## hydroxylated α-cristobalite SiO₂(101) (single silanols, 4.9 OH/nm²), loss peak (mostly the O-H stretch of OH bonded to Hf and Si) in the infrared difference spectrum (after less before, reacting groups only, field normal to the surface, 20 cm-1 line width) of the step Hf-O-H* + SiH3(NiPr2) → Hf-O-SiH3* + HNiPr2 (earlier: HfCl4 binds at O-H and loses Cl as HCl, then H2O replaces the grafted group's Cl with OH, releasing HCl (three times)), simulation cell of 1.6 nm²
r2SCAN+rVV10 results
remark: not checked against measurements; the product may have lower forms
infrared intensity lost (per cell, as that of one line of the same height): 1.6 km/mol

## β-Si₃N₄(0001) with NH₂ and NH coverages of 6.0 and 6.0 nm⁻², loss peak (mostly the scissor of NH2 bonded to Si) in the infrared difference spectrum (after less before, reacting groups only, field normal to the surface, 20 cm-1 line width) of the step N-H* + SiMe3Cl → N-SiMe2Cl* + CH4, simulation cell of 1.5 nm²
r2SCAN+rVV10 results
remark: not checked against measurements; the product may have lower forms
infrared intensity lost (per cell, as that of one line of the same height): 51 km/mol

## (0001)-oriented α-Al₂O₃ with a hydroxylated surface (15.3 bridging OH sites/nm²), loss peak (mostly the O-H stretch of hydrogen-bonded OH bonded to two Al and Hf; the higher in wavenumber of 2 such) in the infrared difference spectrum (after less before, reacting groups only, field normal to the surface, 20 cm-1 line width) of the step O-H* + O-HfCl3* → (O)2HfCl2* + HCl (earlier: HfCl4 binds at O-H and loses Cl as HCl), simulation cell of 1.4 nm²
r2SCAN+rVV10 results
remark: not checked against measurements; the product may have lower forms
infrared intensity lost (per cell, as that of one line of the same height): 5.1 km/mol

## silicon (100)-(2×1) surface with one NH₂ group and one hydrogen atom per dimer and the groups lined up on one side of the row, loss peak (mostly the Si-H stretch of SiH bonded to three Si) in the infrared difference spectrum (after less before, reacting groups only, field normal to the surface, 20 cm-1 line width) of the step N-H* + SiMe3(NMe2) → N-SiMe3* + HNMe2, simulation cell of 1.2 nm²
r2SCAN+rVV10 results
remark: not checked against measurements; this method's intensities are noisy on Si and Ge, and weak ones by twofold or more; the product may have lower forms
infrared intensity lost (per cell, as that of one line of the same height): 22 km/mol

## hydroxylated monoclinic HfO2(-111), with 2.3 terminal OH and 2.3 bridging OH per nm², loss peak (mostly the O-H stretch of hydrogen-bonded OH bonded to two Hf) in the infrared difference spectrum (after less before, reacting groups only, field normal to the surface, 20 cm-1 line width) of the step O-H* + Hf(OMe)4 → O-Hf(OMe)3* + MeOH, 1.3 nm² cell
r2SCAN+rVV10 results
remark: not checked against measurements; the product may have lower forms
infrared intensity lost (per cell, as that of one line of the same height): 74 km/mol

## otherwise H-terminated Ge(110), loss peak (mostly the Ge-H stretch of GeH bonded to three Ge) in the infrared difference spectrum (after less before, reacting groups only, field normal to the surface, 20 cm-1 line width) of the step PH3(g) → PH2* + H* (at two bonded surface atoms (bare Ge and bare Ge)), simulation cell of 1.4 nm²
r2SCAN+rVV10 results
remark: not checked against measurements; this method's intensities are noisy on Si and Ge, and weak ones by twofold or more; the product may have lower forms
infrared intensity lost (per cell, as that of one line of the same height): 11 km/mol